Simulation summary

formula & symmetry & system & theory & remark & result & measured \\
\hline
α-Zr & - & (0001)-oriented surface, 15.4-Å-thick slab & RPBE & - & surface energy 1.50 J/m^2 & Zr (α (hcp), P63/mmc): mean surface energy = 1.9 J/m² \\
CdSe & - & (110) film, thickness ~8 Å, S replacing the outermost Se atoms & PBE+SOC & - & calculated band gap 0.50 eV & - \\
CuZnO2 & Pmma & - & r²SCAN+D3(BJ)-ATM & - & density of states N(E) averaged over approximately EF ± 0.2 eV 0.368 states/eV per atom & - \\
MoTiS2Se2 & P3m1 & neutral interstitial molybdenum, 24-atom supercell, elemental reference states & PET-MAD-S 1.6 (machine-learned potential) & doubtful: it includes the strain energy of another functional's geometry & formation energy -0.93 eV & - \\
Zn3HgCdS5 & R3m & - & GGA-PBE & doubtful: it includes the strain energy of another functional's geometry & formation energy per atom -0.59 eV/atom & - \\
TaZr2HfS8 & P2 & sheet, 2L & optB88-vdW & - & work function Φ 5.62 eV & - \\
Ga4Se3S & P3m1 & neutral Ga vacancy (site 1 of 8), 48-atom cell & rev-vdW-DF2 & doubtful & net spin magnetisation per cell 0.001 μ_B; largest atomic spin magnetic moment 0.000 μ_B & - \\
LaB6 & Pm-3m & - & GGA-PBEsol & - & lattice constant a 4.131 angstrom; ρ 4.800 g/cm³; average nearest-neighbour interatomic distance 1.847 angstrom; separation of the closest pair of atoms 1.648 angstrom & a = 4.157 Å (single crystal, possible B vacancies, X-ray diffraction), density = 4.76 g/cm³ (cubic, 298 K) \\
Li2O & Fm-3m & (111)-oriented surface, 8.0-Å-thick slab & GGA-PBE & - & average nearest-neighbour interatomic distance 1.998 angstrom; vertical distance between the film's topmost and bottommost nuclei 6.622 angstrom; separation of the closest pair of atoms 1.989 angstrom & - \\
B2 SiRu & - & (110)-oriented surface, 8.2-Å-thick slab & GGA-PBEsol & - & average nearest-neighbour interatomic distance 2.469 angstrom; vertical distance between the film's topmost and bottommost nuclei 6.226 angstrom; separation of the closest pair of atoms 2.421 angstrom & - \\
Al4Ni3Co & Im-3m & tin atom occupying an aluminum lattice site, 1 out of 16 & GGA-PBEsol & - & lattice constant a 5.746 angstrom; average nearest-neighbor distance at the 8-coordinate dopant site 2.547 angstrom; per-atom volume change ΔV/V0 1.891 % & - \\
GaAl4AsSb4 & Cm & - & r²SCAN & - & average nearest-neighbor distance around Ga (CN = 4) 2.603 angstrom; average nearest-neighbor distance around Al (CN = 4) 2.641 angstrom & - \\
InGaS3 & Cm & (010) surface, 5.8 Å film & PBE+D3(BJ) & - & IP 5.96 eV & - \\
SnZrTe10 & - & sheet & GGA-PBEsol & - & density of states N(E) averaged over approximately EF ± 0.4 eV 0.406 states/eV per atom & - \\
rock-salt LiBr & - & chlorine atom occupying a bromine lattice site, 1 out of 16 & AM05 & - & energy of substitution -0.38 eV & - \\
CoNi2Si6 & I4/mmm & (100) surface, 7.6 Å film & GGA-PBE & - & density of states N(E) averaged over approximately EF ± 0.2 eV 0.268 states/eV per atom & - \\